* Si dangling bond with N_2O back-bonds and its Si swapped for As, in the interface region of Si4O5N2 on a Si(001) substrate, in the amorphous Si4O5N2, 4.1 Å away from interface 1: HSE06 (remark: one site in one model; not checked against measurements) passivation reaction energy (negative if exothermic) exchanging atoms with grey As and Si (Fermi level at mid-gap of Si) 2.42 eV